First-principles data

We ran r²SCAN on ScAl7P8 [No. 156] and found that its shear modulus is 39 GPa and its elastic modulus is 102 GPa.
We ran the study of adsorption in HSE06 (starting from r2SCAN's structures) on the (110) facet of chalcopyrite BeSiAs2 and found that its oxygen adsorption energy calculated with the HSE06 hybrid functional is 0.07 eV, its sulfur adsorption energy calculated with the HSE06 hybrid functional is -0.18 eV and its ΔΔE_ads(O − S) from HSE06 hybrid DFT is 0.24 eV.
We ran the study of a defect (r2SCAN, against HSE06's band edges, with one trapped carrier's self-interaction removed) on a Li(Zn) center in B1 zinc monoxide and found that its formation energy of the dopant with the Fermi level at midgap is 0.13 eV.
We ran r²SCAN on Na2HgCd2Te4 [No. 15] and found that its mass per unit volume is 5.70 g/cm3, its energy relative to competing phases is 25 meV/atom and its crystal binding energy relative to isolated atoms is 2.19 eV/atom.
When PbSn4O10 [No. 136] is calculated with r2SCAN+rVV10, the B_0 is 199 GPa.
We ran r2SCAN+rVV10 on CuPt-ordered GaAlAs2 and found that its shear modulus is 46 GPa and its elastic modulus is 115 GPa.
We ran r²SCAN on W6Re2PtC7 [No. 187] and found that its volume is 10.9 A^3/atom.
When Li2ZnSiSe2S2 [No. 31] is calculated with r²SCAN, the shear modulus is 18 GPa and the elastic modulus is 48 GPa.
When the (01-15) facet of Mg2Ni3Ga [No. 166] (treated as non-magnetic) is calculated with r²SCAN, the work function φ is 4.15 eV.
When Ni2MoO6 [No. 136] is calculated with r2SCAN+U, the formation energy is -1.31 eV/atom.
We ran r2SCAN+rVV10 on the (112) facet of Na2LiBa4AgTe4F4 [No. 16] and found that its surface energy γ is 0.48 J m⁻².
We ran r²SCAN on the (0001) facet of AgAl4 [No. 166] and found that its surface energy γ is 0.98 J m⁻².
When YScIr2 [No. 225] is calculated with r²SCAN, the mass per unit volume is 11.77 g/cm3, the crystal binding energy relative to isolated atoms is 6.53 eV/atom and the electronic density of states at the Fermi level N(E_F) is 0.324 per eV per atom.
When the (111) facet of CoNi3Si8 [No. 221] (treated as non-magnetic) is calculated with r²SCAN, the surface energy γ is 1.30 J m⁻².
When AgCd2GaSe2S2 [No. 8] is calculated with r2SCAN+rVV10, the calculated electronic band gap is 0.40 eV.
When Hf2Zr5B4N4 [P63/mmc] is calculated with r²SCAN, the mass per unit volume is 8.41 g/cm3, the crystal binding energy relative to isolated atoms is 7.15 eV/atom and the electronic density of states at the Fermi level N(E_F) is 0.201 per eV per atom.
When Ba2Sr(O2)3 [No. 139] is calculated with r2SCAN+rVV10, the formation energy is -2.14 eV/atom.
We ran r²SCAN on the (10-10) facet of lithium iron dioxide [No. 186] and found that its work function φ is 4.65 eV.
We ran a learned potential, on a structure that the potential relaxed and DFT didn't on Mn14FeMoN16 [No. 139] and found that its volume of the MLFF-optimized structure without DFT optimization is 9.22 A^3/atom, its MLIP formation energy (MLIP-relaxed structure, no DFT relaxation) is -0.306 eV/atom and its ML-potential decomposition energy (negative if stable, structure relaxed by the potential and not by DFT) is 47 meV/atom.
We ran r²SCAN on h-TiAl2 and found that its magnetic moment is 0.00 Bohr magnetons per atom.
When Hg8Cd7PdO16 [No. 2] (treated as non-magnetic) is calculated with HSE, the calculated electronic band gap is 1.35 eV.
We ran r2SCAN+rVV10 on Cs2K2Sr2Ti3Ta2O14F2 [No. 42] and found that its volume is 13.7 A^3/atom.
We ran HSE on Mo3O2S4 [No. 8] and found that its calculated minimum direct band gap is 1.56 eV and its calculated band gap in the presence of spin-orbit coupling is 1.56 eV.
When the (100) surface of PN2H [P212121] is calculated with G0W0 from r2SCAN, with the vacuum from r2SCAN, the E_vac − E_VBM (G0W0, lowest-energy surface) is 6.28 eV and the G0W0 electron affinity of the most stable surface is -0.99 eV.
When SnGe25Si14 [No. 81] is calculated with r²SCAN, the high-frequency dielectric constant ε_∞ (r2SCAN) is 14.13.
When the (10-10) facet of Pr3Sm2Ge3 [No. 193] is calculated with GGA-PBEsol, the surface energy γ is 1.10 J m⁻².
We ran r2SCAN+rVV10 on MgNiAs [No. 62] and found that its B_0 is 113 GPa.
We ran HSE on BaVF7 [No. 205] and found that its calculated electronic band gap is 4.54 eV.
When Y2Ru [No. 58] is calculated with r²SCAN, the B_0 is 59 GPa.
When the (001) facet of LaCoGe [No. 129] (treated as non-magnetic) is calculated with r²SCAN, the work function φ is 2.14 eV.
When CaSc2ThHfN5 [No. 8] is calculated with r²SCAN, the mass per unit volume is 7.63 g/cm3, the energy relative to competing phases is 117 meV/atom, the crystal binding energy relative to isolated atoms is 6.49 eV/atom and the electronic density of states at the Fermi level N(E_F) is 0.16 per eV per atom.
When LiLa3Ta2O8F4 [No. 15] is calculated with r²SCAN, the formation energy is -3.68 eV/atom.